First-principles data

Compound, Case, Theory, Remark, Result
amorphous In-Ga-O with In:Ga = 1:1, "O atom (bonded to 1 In and 2 Ga at 1.82 to 2.19 Å), defect-free, quenched sample 2", r2SCAN with semicore states, such values missed their lab check; a learned potential made the glass, quadrupole coupling C_Q of ¹⁷O 4.94 MHz
neutral loss of CO on electron ionization of gaseous IrH(CO)3 (products: IrH(CO)2⁺ + CO + 2 e⁻), -, B2GP-PLYP-D3(BJ)//ωB97X-D3(BJ), not checked against measurements, thermochemical threshold energy at 0 K 10.38 eV
Si–Si bond breaking by F⁻ attack on SiH2(OH)-SiH3 in water (cluster model for Si), "3 further explicit waters, etchant at 1 mol/L, associative path", ωB97M-V/SMD//B3LYP-D4, this method missed its lab check, electronic energy of the product complex relative to the separated reactants -129.0 kJ/mol
isolated Ga⁰–Ru⁰ atom pair, "lowest electronic state found, classical scattering by the repulsive part of the potential, by centre-of-mass energy", scalar-relativistic Hartree-Fock, not checked against measurements, momentum-transfer cross section (at 100 eV) 4.32 Å²; momentum-transfer cross section (at 300 eV) 2.68 Å²; momentum-transfer cross section (at 1000 eV) 1.45 Å²; momentum-transfer cross section (at 3000 eV) 0.791 Å²
transition state of the gas-phase abstraction TiCpCl3 + H → TiCpCl2 + HCl, doublet path, ωB97X-D3(BJ), -, Ti-Cl distance (breaking bond) 2.23 Å; Ti-Cl Mayer bond order (breaking bond) 1.01; H-Cl distance (forming bond) 1.85 Å; H-Cl Mayer bond order (forming bond) 0.22
adsorbed Ru(CO)3 on Ru(0001) with preadsorbed O at 7.9 atoms/nm², 1.02 nm² cell, RPBE//rev-vdW-DF2, the same calculation in rev-vdW-DF2 missed its lab check on clean surfaces, "formation energy (against Ru(s), CH4(g), H2O(g) and H2(g)) 6.05 eV; change in adsorption energy from the clean surface (positive if weaker) 1.10 eV"
gas-phase reaction MoOCl4 + C6H5OH → MoO(OC6H5)Cl3 + HCl, "second reactant: a molecular model of a phenolic hydroxyl; surface modeled: an oxidised carbon mask, or a resist", ωB97X-D3(BJ), -, Mo-Cl distance (reacting bond in the first reactant) 2.27 Å; Mo-Cl Mayer bond order (reacting bond in the first reactant) 1.09; Hirshfeld charge on the Mo in the first reactant 0.82 e; H-O distance (reacting bond in the second reactant) 0.96 Å; H-O Mayer bond order (reacting bond in the second reactant) 0.96
fourth intermediate in the aqueous cleavage of the Si-N bond of Si(NH2)3-NHSiH3 (a cluster model of silicon nitride) by H3PO4 with H3O⁺, "3 further explicit waters, etchant at 1 mol/L, its parts already together, associative path; at this point: adduct", B3LYP-D4/C-PCM, -, Si-N distance (bond to the leaving group) 1.822 Å
"initially bare AlN(10-10), after adsorbing 19.4 F per nm²", 0.93 nm² cell, r2SCAN+rVV10, "a rebuilt layer, which a real surface needn't reach", number of broken back bonds in the cell 21
extra Ge atom in amorphous fluorosilicate glass (SiOF) with 7% F, "charge +1, Fermi level at mid-gap, mean over cells' lowest sites", DFT-r2SCAN, not checked against measurements; the glass is a bond-switching model, solution energy (against bulk Ge) 3.02 eV; solution energy (against a free Ge atom) -0.85 eV
the gas-phase dissociation TiMeCl⁺ → TiCl⁺ + CH3, -, ωB97M-V//ωB97X-D3(BJ), not checked against measurements, dissociation energy at 0 K 2.31 eV
amorphous Si3N4 surface with 4.3 NH2 nm⁻² and 4.3 NH nm⁻², "reaction N-H* + MoCl5 → N-MoCl4* + HCl at a full inhibitor layer of acetic acid (bound by AcOH + NH2* → C2H3O2* + NH3; 4.3 per nm²), less one molecule per cell,, 1.16 nm² cell, gas at 10 Pa", transition-state theory on rev-vdW-DF2//r2SCAN+rVV10, not checked against measurements; its edge-sharing tetrahedra may be unusually reactive; one patch of a glass that a learned potential made; the by-product is still bonded; the slab has a lower form; with estimated vibrations, Arrhenius activation energy of desorption of the gaseous product (400 °C) 0.44 eV; log10 of the rate constant of desorption of the gaseous product in s⁻¹ (400 °C) 12.7
tetragonal (P42/nmc) Hf0.5Zr0.5O2 with La on 12.5% of the cation sites and compensating vacancies on 3.12% of the O sites, "clamped to the polar phase's (001) plane at 0% biaxial strain, in its own lowest orientation, one quasi-random Hf14Zr14La4O62 cell", r2SCAN+rVV10, "the tetragonal cell is distorted, and is tetragonal only on average", effective coordination number of La 7.5; mean bond length of La 2.442 Å; effective coordination number of Hf 6.6; mean bond length of Hf 2.136 Å; effective coordination number of Zr 6.6; mean bond length of Zr 2.157 Å
tetragonal (P42/nmc) HfO2:Nd with Nd at a cation-site fraction of 6.25% and compensating V_O at an O-site fraction of 1.56%, "stress-free, one quasi-random Hf30Nd2O63 cell", HSE06 on r2SCAN+rVV10 geometries, "the same calculation in r2SCAN+rVV10 missed its lab check; the tetragonal cell is distorted, and is tetragonal only on average", energy relative to the polar Pca21 phase 27.3 meV per formula unit
ferroelectric orthorhombic HfO2, "pair made of N substituting for O and Al substituting for Hf (N_O–Al_Hf), in its lowest form at each charge", DFT-HSE06, the supercell may bias an open shell's anisotropy; not checked against measurements, "change in formation energy at a hydrostatic volume change of -1.5% (charge +1, Fermi level at the valence band top) 22 meV; change in formation energy at a hydrostatic volume change of +1.5% (charge +1, Fermi level at the valence band top) -41 meV; change in formation energy at -2% biaxial strain in the (001) plane (charge +1, Fermi level at the valence band top) -23 meV; change in formation energy at +2% biaxial strain in the (001) plane (charge +1, Fermi level at the valence band top) -82 meV; change in formation energy at -1% strain under uniaxial stress along [100] (charge +1, Fermi level at the valence band top) -5 meV; change in formation energy at +1% strain under uniaxial stress along [100] (charge +1, Fermi level at the valence band top) -8 meV"
non-crystalline In–Ga–Zn oxide with [In]:[Ga]:[Zn] = 10:1:1, "O atom (bonded to 2 In and 1 Ga; 3.25 Å from the defect) at interstitial H (charge +1; as a hydroxyl; nearest metals In at 2.5 Å, In at 2.7 Å, Zn at 2.7 Å, In at 2.9 Å and In at 3.1 Å)", DFT-r2SCAN, such values missed their lab check; a learned potential made the glass, quadrupole coupling C_Q of ¹⁷O 4.77 MHz; field-gradient asymmetry η 0.65
reaction As(OH)2(g) + e⁻ → As(OH)(g) + OH⁻(g), -, ωB97M-V//ωB97X-D3(BJ), not checked against measurements, thermochemical threshold energy at 0 K 1.83 eV
gas-phase atomization of OsH to Os + H, -, B2GP-PLYP-D3(BJ)//ωB97X-D3(BJ), not checked against measurements, bond dissociation energy at 0 K 2.51 eV
Si-terminated TiSi(210) slab with SiH3I adsorbed (bulk axes b < c < a), -, rev-vdW-DF2, -, shortest bond from adsorbate Si to surface Ti 2.56 Å; shortest bond from adsorbate Si to surface Si 2.61 Å; shortest bond from adsorbate H to surface Ti 1.84 Å; shortest bond from adsorbate I to surface Ti 2.91 Å; longest Si-H bond length within the adsorbate 1.64 Å; Si-I bond length within the adsorbate 2.77 Å
"TiO2:Te (α-PbO2 structure, 1 Te_Ti in the 8-f.u. cell)", stress-free, r2SCAN+rVV10, this method missed its lab check; these methods wrongly put other TiO2 phases below rutile; the α-PbO2-type cell's phonons weren't tested, energy relative to the rutile phase -30.1 meV per formula unit
fourth transition state in the aqueous cleavage of the Ge-O bond of Ge(OH)3-OSiH3 (a cluster model of SiGe's oxide) by NH3, "3 further explicit waters, etchant at 1 mol/L, associative path; at this point: Ge-O breaks", ωB97M-V/SMD//B3LYP-D4, -, Ge-O Wiberg bond order (bond to the leaving group) 0.13; intrinsic atomic orbital charge on the central Ge 1.68 e; intrinsic atomic orbital charge on the leaving O -0.89 e
amorphous Ga2O3 (a-Ga2O3), "O atom (bonded to 3 Ga at 1.84 to 1.89 Å), defect-free, quenched sample 3", LAK on r2SCAN geometries, such values missed their lab check; a learned potential made the glass, quadrupole coupling C_Q of ¹⁷O 4.57 MHz
non-crystalline In–Ga–Zn oxide with [In]:[Ga]:[Zn] = 5:1:3, "O atom (bonded to 3 In; to 3 In and 1 Ga without the defect; 3.08 Å from the defect) at an O vacancy (charge +2; the missing O was bonded to 3 In and 1 Zn; nearest metals In at 2.3 Å, In at 2.7 Å, Zn at 2.7 Å, In at 2.8 Å and In at 3.4 Å)", HSE06 on r2SCAN geometries, such values missed their lab check; a learned potential made the glass; includes a lasting rearrangement of the glass, quadrupole coupling C_Q of ¹⁷O 4.83 MHz
(110)-oriented silicon terminated with one hydrogen per topmost surface atom, "reaction Si-H* + SiMe3(NMe2) → Si-SiMe3* + HNMe2 (SiMe3(NMe2) = (dimethylamino)trimethylsilane), 1.25 nm² cell, gas at 10 Pa", transition-state theory on optB88-vdW//r2SCAN+rVV10, not checked against measurements, log10 of the rate constant of desorption of the gaseous product in s⁻¹ (250 °C) 12.2